Simulation summary

Na2CuPS4 in I-4; LDA (remark: doubtful); electron effective mass 1.33 m_e
Hf2InC MAX phase in P63/mmc, at 12 GPa; LDA; volume 15.7 Å³/atom
InAcSe2 in R-3m; GGA-PBEsol; hole mass (harmonic mean over directions) 0.233 m_e; shear modulus (Hill average) 17.15 GPa; Young's modulus (Hill average) 44.56 GPa; elastic constant C11 62.24 GPa; elastic constant C12 22.42 GPa
Bi2Sn2STe4 in P-3m1; r²SCAN+rVV10; density 6.960 g/cm³; mean distance to the nearest neighbour 3.032 Å; lattice constant a 4.350 Å; lattice constant c 17.44 Å; mean distance from the Bi site to its 6 nearest neighbours 3.157 Å
Ag3BaGe in I4mm; WC (remark: without LO-TO splitting); highest zone-center phonon 205 cm-1
TiAlH6 in R-3, on the lattice of CrAlH6; r²SCAN; magnetic moment 0.12 μB/atom
Cr4Te5Se3 in R3; LDA (remark: doubtful: it includes the strain energy of another functional's geometry); formation energy -0.04 eV/atom
In2AgCuS4 in I-4; HSE06; lattice constant a 5.707 Å; lattice constant c 11.35 Å; density 4.756 g/cm³; mean distance to the nearest neighbour 2.413 Å